DFT results

formula	space group	theory	result	lab value
mattagamite (CoTe2)	-	DFT-r2SCAN	crystal density 7.77 g/cm³; cohesive energy Ec 3.26 eV per atom; N(EF) 0.254 per eV per atom	density = 8 g/cm³ (marcasite, from X-ray cell), cohesive energy = 3.1 eV per atom (marcasite, atomization enthalpy at 298 K, emf cell)
VMoF8	Amm2	r²SCAN+U+rVV10	crystal density 2.86 g/cm³; decomposition energy ΔEd (compound minus competing phases) 99 meV per atom	-
zinc-blende NiN	-	DFT-r2SCAN	crystal density 6.14 g/cm³; cohesive energy Ec 4.33 eV per atom; N(EF) 0.694 per eV per atom	-
Tl2RaGeTe4	P-421c	DFT-r2SCAN	crystal density 6.87 g/cm³; decomposition energy ΔEd (compound minus competing phases) 4 meV per atom; cohesive energy Ec 3.02 eV per atom	-